At the rev-vdW-DF2 level, the band of the bend of OH bonded to two Al (the 2nd highest in wavenumber of 3 such; one mode per cell) at the reacting site before the step Ru(dmbd)(CO)3 → Ru(dmbd)(CO)2* + CO (dmbd = 2,3-dimethylbutadiene) on α-Al2O3(0001) (hydroxylated, bridging OH: 15.3 nm⁻²) (simulation cell of 1.4 nm²) (remark: such values missed their lab check in r2SCAN+rVV10; less sure, as it couples to atoms that were held) shows a harmonic frequency of 795 cm⁻¹.
At the r2SCAN+rVV10 level, the band of the antisymmetric C-H stretch of CH2 bonded to C and O (one mode per cell) at the reacting site after the step O-H* + SiMe3(OEt) → O-SiMe2(OEt)* + CH4 on SiO2(101) (α-cristobalite, 4.9 single silanols/nm²) (simulation cell of 1.6 nm²) (remark: such values missed their lab check in r2SCAN+rVV10; the product may have lower forms) shows a harmonic frequency of 3039 cm⁻¹, a 0→1 transition wavenumber (Morse oscillator estimate) of 2906 cm⁻¹ and an ω_harm (D in place of H) of 2258 cm⁻¹.
At the r2SCAN+rVV10 level, the band of the bend of OH bonded to Si (3 modes per cell) at the reacting site after the step O-H* + Hf(NMe2)4 → O-Hf(NMe2)3* + HNMe2 on (0001) surface of β-Si3N4 bearing 6.0 OH and 6.0 NH per square nanometer (simulation cell of 1.5 nm²) (remark: such values missed their lab check in r2SCAN+rVV10; the product may have lower forms) shows an intensity-weighted mean harmonic frequency of 1029 cm⁻¹ and an ω_harm (D in place of H) of 778 cm⁻¹.
According to PBEsol, the band of the Ru-C stretch of CH bonded to two C and Ru (mixed with the skeletal bend at CH bonded to two C and Ru; one mode per cell) at the reacting site before the step C5H5* → C5H4* + H* (earlier: Cp is adsorbed alone) on bare (0001)-oriented Ru (simulation cell of 1.0 nm²) (remark: such values missed their lab check in r2SCAN+rVV10) has a harmonic frequency of 411 cm⁻¹.
According to r2SCAN+rVV10, the band of the umbrella of CH3 bonded to Si (one mode per cell) at the reacting site after the step SiH3CH3(g) → SiH2CH3* + H* (at the two atoms of one dimer (bare Si and bare Si)) on bare Si0.5Ge0.5(001)-2×1 (simulation cell of 2.5 nm²) (remark: the product may have lower forms) has a harmonic frequency of 1264 cm⁻¹ and an ω_harm (D in place of H) of 991 cm⁻¹.
According to rev-vdW-DF2, the band of the Ga-O stretch of O bonded to Ga and Si (one mode per cell) at the reacting site after the step O-Si(SiCl3)Cl2* + H2O → O-Si(SiCl3)Cl(OH)* + HCl (earlier: Si2Cl6 binds at O-H and loses Cl as HCl; SiCl3 = trichlorosilyl) on a-InGaZnO4 surface at a coverage of 6.9 OH/nm² (simulation cell of 1.2 nm²) (remark: such values missed their lab check in r2SCAN+rVV10; one small patch, and a learned potential made the glass; the product may have lower forms) has a harmonic frequency of 552 cm⁻¹.
According to r²SCAN, a nearest-neighbor Zr(Hf)–Si(Hf) pair in m-HfO2 (charge -1, C1 symmetry, local vibrational mode: the highest of 2, mainly a stretch of O-Si) (remark: its lab check passed, but had no case like this) has a harmonic vibrational frequency of 876 cm⁻¹, a harmonic wavenumber for ²⁸Si → ³⁰Si isotopic substitution at the Si atom of the defect of 872 cm⁻¹ and a harmonic frequency ω with an O atom 1.67 Å away from the defect's Si labeled as ¹⁸O instead of ¹⁶O of 842 cm⁻¹.
According to rev-vdW-DF2, the band of the scissor of GeH2 bonded to two Ge (one mode per cell) at the reacting site after the step Ge2H6(g) → Ge2H5* + H* (at the two atoms of one dimer (bare Ge and bare Ge)) on otherwise H-terminated Si(001)-2×1 (simulation cell of 2.4 nm²) (remark: the product may have lower forms) has a harmonic frequency of 828 cm⁻¹.
According to r2SCAN+rVV10, the band of the antisymmetric N-C stretch of CH3 bonded to N (one mode per cell) at the reacting site after the step SiMe3(NMe2) → SiMe3* + NMe2* on bare AlN(10-10) (0.9 nm² cell) (remark: the product may have lower forms) has a harmonic frequency of 1167 cm⁻¹ and an ω_harm (D in place of H) of 1164 cm⁻¹.
At the RPBE at r2SCAN's lattice level, interstitial H next to interstitial H in zinc-blende CdTe (F-43m) (charge 0, D2d symmetry, local vibrational mode: the 2nd highest of 5, mainly a rattling of the whole H2 molecule, 2-fold degenerate) shows an ω_harm (64-site cell, 1 k-point) of 476 cm⁻¹.
According to HSE06 at r2SCAN's lattice, a nearest-neighbor v(La)–N(O) pair in hexagonal La2O3 (P-3m1) (charge +2, at a 4-fold site of O, C1 symmetry, local vibrational mode: the 2nd highest of 3, mainly a stretch of O-N) (remark: its lab check passed, but had no case like this) has a harmonic vibrational frequency of 1303 cm⁻¹.
According to rev-vdW-DF2, the band of the bend of CH bonded to two C and W (mixed with the C-N stretch of NH bonded to C and two W; the 2nd highest in wavenumber of 7 such; 2 modes per cell) at the reacting site after the step aniline → NHPh* + H* (aniline dissociates at a bond to H) on bare (110)-oriented W (simulation cell of 1.1 nm²) (remark: such values missed their lab check in r2SCAN+rVV10; the product may have lower forms) has an intensity-weighted mean harmonic frequency of 1089 cm⁻¹.
According to r²SCAN, Ge on Y's site next to Si on Y's site in cubic Y2O3 (Ia-3) (charge 0, C1 symmetry, local vibrational mode: the 3rd highest of 4, mainly a stretch of O-Si) (remark: its lab check passed, but had no case like this) has a harmonic vibrational frequency of 767 cm⁻¹ and a harmonic wavenumber for ²⁸Si → ³⁰Si isotopic substitution at the Si atom of the defect of 759 cm⁻¹.
According to RPBE at r2SCAN's lattice, a nearest-neighbor P(N)–Mn(Ga) pair in GaN (charge +1, Cs but nearly C3v symmetry, local vibrational mode: the 2nd highest of 3, in a phonon gap) (remark: its lab check passed, but had no case like this) has a harmonic vibrational frequency of 426 cm⁻¹.
According to r2SCAN+rVV10, a gain peak (mostly the umbrella of CH3 bonded to C) in the infrared difference spectrum (after less before, reacting groups only, field normal to the surface, 20 cm-1 line width) of the step Ru(dmbd)(CO)3 → Ru(dmbd)(CO)2* + CO* (dmbd = 2,3-dimethylbutadiene) on bare Mo(110) (1.1 nm² cell) (remark: such values missed their lab check in r2SCAN+rVV10; the product may have lower forms) has a harmonic frequency of 1396 cm⁻¹.
At the PBEsol at r2SCAN's lattice level, Ga on Sn's site next to interstitial H in rutile SnO2 (P42/mnm) (charge 0, Cs symmetry, local vibrational mode: the 2nd highest of 4, a bend or wag of H across its bond to O) shows a harmonic vibrational frequency of 1049 cm⁻¹.
According to r2SCAN+rVV10, the band of the antisymmetric Ru-C stretch of C bonded to O and Ru (mixed with the skeletal bend at C bonded to three C and Ru; 2 modes per cell) at the reacting site after the step Ru(dmbd)(CO)3 → Ru(dmbd)(CO)2* + CO* (dmbd = 2,3-dimethylbutadiene) on bare (111)-oriented Al (simulation cell of 1.1 nm²) (remark: such values missed their lab check in r2SCAN+rVV10; the product may have lower forms) has an intensity-weighted mean harmonic frequency of 490 cm⁻¹ and an ω_harm (D in place of H) of 453 cm⁻¹.
At the PBEsol at r2SCAN's lattice level, a nearest-neighbor H(i)–H(i) pair in rhombohedral AlLaO3 (charge 0, Ci symmetry, local vibrational mode: the highest of 5, mainly a stretch of H-H) shows a harmonic vibrational frequency of 3682 cm⁻¹.
At the PBEsol level, the band of the scissor of BH2 bonded to two Ge (one mode per cell) at the reacting site after the step B2H6(g) → BH3* + BH3(g) (at the two atoms of one dimer (bare Ge and bare Ge)) on otherwise H-terminated Ge(001)-2×1 (simulation cell of 2.6 nm²) (remark: the product may have lower forms) shows a harmonic frequency of 1000 cm⁻¹.
According to RPBE at r2SCAN's lattice, a nearest-neighbor Te(P)–Si(Ga) pair in GaP (charge 0, C3v symmetry, local vibrational mode: the highest of 3, 2-fold degenerate) has an ω_harm (64-site cell, 1 k-point) of 454 cm⁻¹.
According to r²SCAN, a nearest-neighbor Re(Mo)–C(S) pair in 2H-MoS2 (2H polytype, at the measured lattice, charge 0, Cs symmetry, local vibrational mode: the 2nd highest of 3) has a harmonic vibrational frequency of 600 cm⁻¹ and a harmonic wavenumber ν̃ with the defect's carbon-12 atom replaced by carbon-13 of 578 cm⁻¹.
According to HSE06, a nearest-neighbor H(i)–O(Se) pair in 2H-WSe2 (2H polytype, at the measured lattice, charge +1, C3v symmetry, local vibrational mode: the 3rd highest of 4) has a harmonic vibrational frequency of 487 cm⁻¹.
According to r2SCAN+rVV10, the band of the Mo-O stretch of O bonded to Mo and two Zr (one mode per cell) at the reacting site after the step MoO2Cl2 → MoO2Cl* + Cl* on bare m-ZrO2(-111) (simulation cell of 1.3 nm²) (remark: such values missed their lab check in r2SCAN+rVV10; the product may have lower forms) has a harmonic frequency of 725 cm⁻¹.
At the PBEsol level, the band of the symmetric Rh-O stretch of O bonded to three Rh (2 modes per cell) at the reacting site after the step O2 → O* + O* (O2 dissociates at its O-O bond) on bare (111)-oriented Rh (simulation cell of 1.0 nm²) (remark: such values missed their lab check in r2SCAN+rVV10; the product may have lower forms) shows an intensity-weighted mean harmonic frequency of 540 cm⁻¹.